Simulation summary

Within HSE06 on r²SCAN geometries, an O atom (of a hydroxyl; neighbours Ga at 1.90 Å (which has 4 O), In at 2.25 Å (6 O); H at 0.988 Å; 0.99 Å from the defect) at interstitial H (charge -1; as a hydroxyl; nearest metals Ga at 2.4 Å, In at 2.6 Å, Ga at 2.7 Å, Zn at 2.8 Å and In at 3.3 Å) in InGaZnO4 in the amorphous phase (remark: such values missed their lab check; a learned potential made the glass; it may ionize in a larger cell; metals trap two of the electrons, and in HSE06 such forms are almost never as stable as charge +1) is found to have a C_Q(¹⁷O) of 6.53 MHz and a quadrupole asymmetry parameter η of 0.72.